Simulation summary

Within DFT (r2SCAN), a pair made of an arsenic-on-gallium antisite and a gallium-on-arsenic antisite in As1 Ga1 (charge 0, atom: As with 1 Ga at 2.49 Å and 3 As at 2.49 Å, part of the defect) is found to have a Bader charge of As (ground state) of -0.02 e and a change in the Bader charge of As (from the perfect crystal) of 0.65 e.
Arsenic replacing sulfur at the intrinsic stacking fault on the (111) plane in S1 Zn1 (F-43m) (charge -1) was studied in DFT (r2SCAN), where its Bader charge of As (on the site nearest the fault plane) equals -0.85 e, its distance from As to its nearest atom (on the site nearest the fault plane) equals 2.337 Å, its Bader charge of As (far from the fault) equals -0.84 e and its distance from As to its nearest atom (far from the fault) equals 2.333 Å.
Tellurium incorporated on the arsenic sublattice in CuAu-I ordered In0.5Ga0.5As (In and Ga in alternate (001) planes (the real alloy is mostly random), charge +1, atom: As with 2 Ga at 2.48 Å and 2 In at 2.61 to 2.64 Å, 4.2 Å from the defect) was studied in DFT (r2SCAN), where its Bader charge of As (ground state) equals -0.69 e and its change in the Bader charge of As (from the perfect crystal) equals 0.00 e.